DFT-r2SCAN run on NbRu6Ta2Ti3 in #139 finished: lattice constant a = 4.398 Å, c = 18.72 Å
DFT-r2SCAN run on Y3PSb2 in I4/mmm, (100) surface, 4.2 Å film finished: average nearest-neighbor distance = 2.836 Å, slab thickness between the outermost nuclei = 2.856 Å, minimum nearest-neighbour distance = 2.677 Å
HISS run on CsCl-type FeSi(110) surface, film thickness 13.5 Å finished: density of states N(E) averaged over approximately E_F ± 0.2 eV = 0.166 states/eV per atom
optPBE-vdW run on brownmillerite-type AlCa2MnO5, substitutional nitrogen impurity at the oxygen site (N_O) (next to 2 Al), 1/20 substitution finished: density of states N(E) averaged over approximately E_F ± 0.4 eV = 0.099 states/eV per atom, electron spin polarization in an energy window around E_F = 64.32 %, total spin magnetic moment of the cell = 14.98 μ_B, maximum local spin moment = 3.389 μ_B